Calculated properties

[ωB97M-V/SMD//B3LYP-D4 with no outer waters] aqueous conversion of [Cr(C2H4NO2)(OH)(H2O)3]⁺ (octahedral, quartet, ligand bound by 1 amine N and 1 carboxyl O) to [Cr(C2H5NO2)(OH)2(H2O)3]⁺ (octahedral, quartet, ligand bound by 1 carboxyl O, protonated at amine N), balanced by liquid water; ligand, in any protonation state: glycinate (remark: not checked against measurements): standard free energy change ΔG° at 25 °C = 29.6 kJ/mol
[DD-r2SCAN] monoclinic zirconium(IV) oxide, selenium at the oxygen position, on the O site with 3 Zr neighbours at a mean 2.09 Å, net spin 0 μB at charge +4 and 1 μB at charge +3, in a metastable form at charge +4 (remark: it has rearranged away from the named sites; one charge is never the lowest (negative U)): (4+/3+) CTL above the VBM = 2.41 eV, (4+/3+) CTL below the CBM = 3.60 eV
[r2SCAN+rVV10] monoclinic HfO2(-111) hydroxylated to 2.3 bridged and 2.3 terminal OH groups/nm², N atom (in C12H29N3Ta; bonded to C and Ta, and to Hf of the surface) of the adsorbed product of the step O-H* + Ta(NtBu)(NEt2)3 → O-Ta(NtBu)(NEt2)2* + HNEt2, coverage 0.76 per nm² (remark: the product may have lower forms): N–C bond length = 1.50 Å, N–Ta bond length = 1.94 Å, nitrogen–hafnium bond distance to the surface = 2.24 Å, z − z(top heavy atom of the adsorbate-free surface) = 0.7 Å
[RPBE//rev-vdW-DF2] the reaction Ir(cod)* → Ir(cyclo[CH2CH2CHCHCH2CHCHCH])* + H* on Ir(100), cod: 1,5-cyclooctadiene: Ea from the adsorbed reactant = 1.19 eV